Crystal, Functional, Remark, Migration barrier of the Ta interstitial or interstitialcy (along [1-100]) [eV], Migration barrier of the Ta interstitial or interstitialcy (along [11-2-2]) [eV]
Ta diffusion along the (11-23)[1-100] symmetric tilt grain boundary in hcp Ru, RPBE, the same calculation in r2SCAN missed its lab check; may depend on the cell's width, 1.49, 1.49